DFT results

orthorhombic lead bismuth niobate was studied in DFT-r2SCAN, where its C11 equals 110 GPa, its C12 equals 53.6 GPa, its C13 equals 30.9 GPa, its C22 equals 176 GPa, its C23 equals 10.8 GPa and its C33 equals 125 GPa.